DFT results

| compound | space group | system | theory | result |
|---|---|---|---|---|
| monoclinic Sc5SiSe4S | C2/m, #12 | - | r2SCAN | formation energy from the elements -1.80 eV per atom |
| monoclinic Mg3Rh2Zn4 | C2/m, #12 | (001)-oriented surface, 7.7 Å film | HSE06 | theoretical E_gap 0.00 eV |